Crystal; Case; Theory; Remark; SD over atoms of the Ga 1s chemical shift (initial state) [eV]; Most negative Ga 1s core-level binding-energy shift from the average (initial-state approximation) [eV]; Maximum initial-state Ga 1s binding-energy shift relative to the mean over these atoms [eV]
amorphous Ga-Zn oxide (Ga:Zn = 2:1); 48 Ga atoms, defect-free, quenched sample 3; DFT-r2SCAN; "not checked against measurements; a learned potential made the glass"; 0.26; -0.61; 0.62
a-InGaZnO (In:Ga:Zn = 2:3:1); 36 Ga atoms, quenched, defect-free, sample ID 7; DFT-r2SCAN; "not checked against measurements; a learned potential made the glass"; 0.26; -0.67; 0.54